First-principles data

Q: What does r²SCAN give for Ba on GaAs(110)?
A: The interfacial energy γ is -2.13 J/m2.

Task: estimate the r²SCAN result for LaGe on SiGe(001).
Answer: interfacial energy γ 0.340 J/m2

Q: What does r²SCAN give for C49-TiSi2 deposited on AlSb (110)?
A: The interfacial energy γ is 0.981 J/m2.

Task: estimate the r²SCAN result for ZrB2 deposited on GaSb (110).
Answer: interfacial energy γ 1.69 J/m2

Q: What does r²SCAN give for Bi deposited on SiGe (001)?
A: The interfacial energy γ is 0.531 J/m2.

Task: estimate the r²SCAN result for NiSi2 deposited on Si (110), with interfacial Al.
Answer: interfacial energy γ 0.610 J/m2

Q: What does r²SCAN give for TiGe2 deposited on CdSe (000-1)?
A: The interfacial energy γ is 0.549 J/m2.

Task: estimate the r²SCAN result for AuAl2 deposited on In2AsP (001).
Answer: interfacial energy γ 0.703 J/m2

Q: What does r²SCAN give for VSi2 deposited on ZnTe (110)?
A: The interfacial energy γ is 1.72 J/m2.

Task: estimate the r²SCAN result for NiSi on CdSe(10-10).
Answer: interfacial energy γ 1.51 J/m2

Task: estimate the r²SCAN result for Be on Si(110).
Answer: interfacial energy γ 1.62 J/m2

Q: What does r²SCAN give for TaSi2 deposited on Ga2AsSb (001)?
A: The interfacial energy γ is 1.54 J/m2.

Q: What does r²SCAN give for Ti2AlC deposited on Ga2AsSb (110)?
A: The interfacial energy γ is -0.168 J/m2.

Task: estimate the r²SCAN result for Bi deposited on InAlP2 (110).
Answer: interfacial energy γ 0.621 J/m2

Task: estimate the r²SCAN result for Hf on ZnSe(001).
Answer: interfacial energy γ -0.489 J/m2

Task: estimate the r²SCAN result for PdSi deposited on Ge (110).
Answer: interfacial energy γ 0.561 J/m2

Q: What does r²SCAN give for CoGa deposited on InP (001)?
A: The interfacial energy γ is 0.840 J/m2.

Q: What does r²SCAN give for YAs on CdS(0001)?
A: The interfacial energy γ is -0.990 J/m2.

Q: What does r²SCAN give for Pt2Ge deposited on InGaAs2 (110)?
A: The interfacial energy γ is 0.389 J/m2.

Q: What does r²SCAN give for Sn on Ga2AsP(001)?
A: The interfacial energy γ is 0.403 J/m2.

Q: What does r²SCAN give for Cr deposited on BP (001)?
A: The interfacial energy γ is 1.51 J/m2.

Q: What does r²SCAN give for V on GaAs(110)?
A: The interfacial energy γ is 0.255 J/m2.

Q: What does r²SCAN give for Ho deposited on CdS (0001)?
A: The interfacial energy γ is -4.02 J/m2.

Task: estimate the r²SCAN result for VSi2 deposited on BP (001).
Answer: interfacial energy γ 1.98 J/m2

Task: estimate the r²SCAN result for ZrGe2 on CdTe(001).
Answer: interfacial energy γ 0.280 J/m2

Task: estimate the r²SCAN result for ScGe deposited on Si (001).
Answer: interfacial energy γ -0.120 J/m2

Q: What does r²SCAN give for Dy on GaP(001)?
A: The interfacial energy γ is -3.96 J/m2.

Q: What does r²SCAN give for Tl deposited on GaAs (001)?
A: The interfacial energy γ is 0.715 J/m2.

Task: estimate the r²SCAN result for ZrSi2 deposited on CdS (0001).
Answer: interfacial energy γ -0.917 J/m2